Computed values

* Sr2TaN3 (C2/c): r²SCAN+rVV10 net moment 0.0 μB/atom
* ZnIr2B2 (I4/mmm): DFT-r2SCAN net moment 0.0 μB/atom
* FeAs2 (I4/mcm): DFT-r2SCAN net moment 0.9 μB/atom
* LaLi3Sb2 (P-3m1): DFT-r2SCAN net moment 0.0 μB/atom
* LaRbSe2 (R-3m): r²SCAN+rVV10 net moment 0.0 μB/atom
* MgIr2B2 (I4/mmm): DFT-r2SCAN net moment 0.0 μB/atom
* YAgCs2Br6 (Fm-3m): r²SCAN+rVV10 net moment 0.0 μB/atom
* AlZr (P4/mmm): DFT-PBE net moment 0.0 μB/atom
* SmPtSi (I41md): DFT-r2SCAN (remark: 4f moments left out) net moment 0.0 μB/atom
* Sr2SbBr (R-3m): r²SCAN+rVV10 net moment 0.0 μB/atom
* LuNaO2 (R-3m): DFT-r2SCAN net moment 0.0 μB/atom
* FeTa4Ge (P4/mcc): DFT-r2SCAN net moment 0.0 μB/atom